DFT results

Crystal; Case; Functional; Remark; Result
Ga2O3 in the amorphous state; "Ga atom (bonded to 6 O; 3.95 Å from the defect) at interstitial H (charge -1; as H on metal; nearest metals Ga at 1.5 Å, Ga at 2.4 Å, Ga at 3.1 Å, Ga at 3.2 Å and Ga at 3.3 Å)"; r2SCAN; "such values missed their lab check; a learned potential made the glass; usually not the lowest form at this charge"; "quadrupole coupling C_Q of ⁷¹Ga 15.3 MHz; field-gradient asymmetry η 0.76"
amorphous In-Ga oxide (In:Ga = 1:5); "Ga atom (bonded to 5 O; 3.82 Å from the defect) at interstitial H (charge +1; as a hydroxyl; nearest metals Ga at 2.3 Å, Ga at 2.5 Å, In at 2.5 Å, Ga at 2.6 Å and Ga at 3.0 Å)"; r2SCAN; "such values missed their lab check; a learned potential made the glass"; "quadrupole coupling C_Q of ⁷¹Ga -11.9 MHz; field-gradient asymmetry η 0.18"
In-Ga-Zn oxide (amorphous, 3:2:1 metal atomic ratio); "Ga atom (bonded to 4 O; 3.36 Å from the defect) at interstitial H (charge -1; as H on metal; nearest metals Ga at 1.7 Å, Zn at 1.7 Å, Ga at 2.4 Å, In at 2.9 Å and In at 2.9 Å)"; r2SCAN; "such values missed their lab check; a learned potential made the glass; usually not the lowest form at this charge"; "quadrupole coupling C_Q of ⁷¹Ga 15.9 MHz; field-gradient asymmetry η 0.28"
a-GaZnO (Ga:Zn = 5:1); "Ga atom (bonded to 4 O; 3.03 Å from the defect) at an O vacancy holding one H (charge +1; as H on metal; the missing O was bonded to 3 Ga; nearest metals Ga at 1.8 Å, Ga at 1.8 Å, Ga at 2.0 Å, Zn at 2.9 Å and Ga at 3.0 Å)"; r2SCAN; "such values missed their lab check; a learned potential made the glass"; "quadrupole coupling C_Q of ⁷¹Ga 18.6 MHz; field-gradient asymmetry η 0.26"
a-InGaO (In:Ga = 1:2); "Ga atom (neighbours O at 1.81, 1.84, 1.86 and 1.90 Å; nearest metal In at 2.93 Å; 1.99 Å from the defect) at an O vacancy (charge +2; the missing O was bonded to 1 In and 2 Ga; nearest metals Ga at 1.7 Å, Ga at 2.0 Å, In at 2.5 Å, Ga at 3.0 Å and Ga at 3.0 Å)"; r2SCAN; "such values missed their lab check; a learned potential made the glass"; "quadrupole coupling C_Q of ⁷¹Ga -14.1 MHz; field-gradient asymmetry η 0.62"
In-Ga-Zn oxide (amorphous, 1:4:1 metal atomic ratio); Ga atom (bonded to 5 O at 1.84 to 2.12 Å), non-defective cell, melt-quench realization 8; LAK on r2SCAN geometries; "such values missed their lab check; a learned potential made the glass"; quadrupole coupling C_Q of ⁷¹Ga 9.4 MHz
a-GaZnO (Ga:Zn = 1:1); "Ga atom (with a share of the trapped electrons; neighbours O at 1.85, 1.86 and 1.94 Å; nearest metal Ga at 2.31 Å; 1.98 Å from the defect) at an O vacancy holding one H (charge -1; as H on metal; the missing O was bonded to 2 Ga and 1 Zn; nearest metals Ga at 1.4 Å, Ga at 2.0 Å, Zn at 2.0 Å, Ga at 3.3 Å and Ga at 3.5 Å)"; LAK on r2SCAN geometries; "such values missed their lab check; a learned potential made the glass; metals trap two of the electrons; includes a lasting rearrangement of the glass; the sign means little, as η is near 1"; "quadrupole coupling C_Q of ⁷¹Ga 25.5 MHz; field-gradient asymmetry η 0.95"
amorphous In-Ga-Zn oxide (In:Ga:Zn = 2:3:1); "Ga atom (bonded to 5 O; 3.47 Å from the defect) at interstitial H (charge +1; as a hydroxyl; nearest metals Ga at 2.6 Å, Ga at 2.6 Å, In at 2.7 Å, Zn at 2.8 Å and Ga at 2.8 Å)"; r2SCAN; "such values missed their lab check; a learned potential made the glass; includes a lasting rearrangement of the glass"; "quadrupole coupling C_Q of ⁷¹Ga -14.8 MHz; field-gradient asymmetry η 0.79"
a-GaZnO (Ga:Zn = 2:1); "Ga atom (bonded to 5 O; 3.86 Å from the defect) at interstitial H (charge -1; as H on metal; nearest metals Ga at 1.6 Å, Zn at 2.5 Å, Zn at 3.0 Å, Zn at 3.1 Å and Zn at 3.2 Å)"; HSE06 on r2SCAN geometries; "such values missed their lab check; a learned potential made the glass; usually not the lowest form at this charge"; quadrupole coupling C_Q of ⁷¹Ga 30.7 MHz